First-principles data

PBEsol + Landauer transport gives Cl at the Σ13 (431)[-111] symmetric tilt grain boundary in bcc Mo (interstitial, 0.99 solute atoms per nm²) (remark: the same calculation in r2SCAN missed its lab check on pure metals' clean boundaries; may not be converged) an impurity-induced excess boundary resistance (resistance × area) of 0.074 fΩ m², a resistance-area product of 0.845 fΩ m², a mean electron reflection probability of 50.9 % and a Landauer–Büttiker conductance per unit area of 0.6028 ×10¹⁵ S/m².
r²SCAN + Landauer transport gives interstitial O at the asymmetric 86° grain boundary (8 -9 1 5)/(4 -3 -1 -15) in hcp Ru (site ranked 11 of 143 from the most stable by a learned potential, 0.97 solute atoms per nm²) (remark: this method missed its lab check on pure metals' clean boundaries) an impurity-induced excess boundary resistance (resistance × area) of -0.008 fΩ m², a resistance-area product of 0.806 fΩ m², an average reflection probability R for electrons incident from the (8 -9 1 5) grain of 54.0 %, an average reflection probability R for electrons incident from the (4 -3 -1 -15) grain of 59.9 % and a Landauer–Büttiker conductance per unit area of 0.7064 ×10¹⁵ S/m².